Simulation summary

When a sheet of MoSe2 is calculated with LDA, the conduction band minimum below the vacuum level is 3.76 eV.
We ran LDA on a sheet of In6TeS2Se3 (biaxial strain ε∥ = -1.2%) and found that its conduction band minimum below the vacuum level is 4.56 eV.
We ran PBE on a sheet of Hf2Zr2Se3S5 and found that its conduction band minimum below the vacuum level is 5.21 eV.
We ran r²SCAN+rVV10 on a sheet of HfSe2 and found that its conduction band minimum below the vacuum level is 4.92 eV.
We ran PBE on a sheet of AsSbS3 (remark: doubtful) and found that its conduction band minimum below the vacuum level is 5.14 eV.
We ran PBE on a sheet of BiSb3Se3Te3 (biaxial strain ε∥ = -1.2%) (remark: doubtful) and found that its conduction band minimum below the vacuum level is 4.08 eV.
When a sheet of Ga6Te3Se2S is calculated with PBE0 (remark: doubtful), the conduction band minimum below the vacuum level is 3.84 eV.
We ran PBEsol+U on a sheet of NiI2 (remark: not the ground state) and found that its conduction band minimum below the vacuum level is 4.43 eV.
We ran r²SCAN on a sheet of In2SeS (biaxial strain ε∥ = +2.4%) (remark: doubtful) and found that its conduction band minimum below the vacuum level is 4.70 eV.
When a sheet of TiSeTe is calculated with RPBE (remark: doubtful), the conduction band minimum below the vacuum level is 5.02 eV.
We ran WC on a sheet of InI3 and found that its conduction band minimum below the vacuum level is 4.49 eV.
We ran HSEsol on a sheet of In2GaAl3S9 (cell parameters taken from In2GaSb3S9) (remark: doubtful) and found that its conduction band minimum below the vacuum level is 4.57 eV.
When a sheet of MgI2 (+0.8% uniaxial strain in its plane, at right angles to a shortest lattice vector) is calculated with PBEsol, the conduction band minimum below the vacuum level is 2.81 eV.
When a sheet of SbP is calculated with revPBE+SOC (remark: doubtful), the conduction band minimum below the vacuum level is 3.71 eV.
When a sheet of BiIn3Se2Te4 is calculated with r²SCAN (remark: doubtful), the conduction band minimum below the vacuum level is 4.98 eV.
We ran PBEsol on a sheet of PtSe2 (cell parameters taken from PtS2) and found that its conduction band minimum below the vacuum level is 4.30 eV.